Sc<sub>3</sub>InAl<sub>2</sub>N<sub>6</sub> (P2/m, No. 10), neutral antisite Al on the Sc sublattice (Al<sub>Sc</sub>) (site 1 of 2), 24-atom supercell, elemental reference states
functional: HSE
remark: doubtful: it includes the strain energy of another functional's geometry
formation enthalpy: 1.69 eV

Sc3ZnC (Cmcm)
functional: vdW-DF3-opt2
formation energy from the elements: -0.47 eV per atom

Ta<sub>2</sub>NbSi<sub>2</sub> (P4/mbm, No. 127), (100) face, thickness t = 6.7 Å
functional: GGA-PBEsol
workfunction: 4.56 eV

ordered Cd<sub>0.5</sub>Zn<sub>0.5</sub>S (Pmn2<sub>1</sub>, No. 31), (110) face, thickness t = 6.8 Å
functional: rev-vdW-DF2
valence band maximum below the vacuum level: 6.01 eV

Ni<sub>4</sub>CuSe<sub>8</sub> (F-43m, No. 216), (001) face, thickness t = 4.9 Å
functional: DFT-LDA
near-Fermi-level density of states (DOS, window half-width ≈ 0.2 eV): 0.687 states/eV per atom

ScMnFe<sub>4</sub> (F-43m, No. 216)
functional: r²SCAN
near-Fermi-level density of states (DOS, window half-width ≈ 0.4 eV): 1.119 states/eV per atom
spin polarisation in the vicinity of the Fermi level: -59.84 %
highest spin magnetic moment among all atomic sites: 3.845 μ_B

Ba<sub>2</sub>SrAl<sub>2</sub>As<sub>4</sub> (C2/m, No. 12), (010) face, thickness t = 4.2 Å
functional: GGA-PBEsol
surface energy γ: 0.56 J m-2

MgTe (R-3m, No. 166), substitutional As on the Te site (As<sub>Te</sub>), 1 in every 14 substituted
functional: r²SCAN+D4
remark: doubtful: it includes the strain energy of another functional's geometry
energy of substitution: 1.93 eV

CdClI (P2<sub>1</sub>/m, No. 11), 2D sheet, 3-layer
functional: HISS
theoretical min. direct gap: 4.126 eV

SrRh2Ga2 (Fddd)
functional: r²SCAN
formation energy from the elements: -0.77 eV per atom

TiMoTaC<sub>3</sub> (C2/m, No. 12), (010) face, thickness t = 9.3 Å
functional: GGA-PBEsol
workfunction: 4.26 eV

Ni<sub>2</sub>AuSn<sub>4</sub> (R-3m, No. 166), (11-20) face, thickness t = 8.4 Å
functional: BEEF-vdW
near-Fermi-level density of states (DOS, window half-width ≈ 0.2 eV): 0.624 states/eV per atom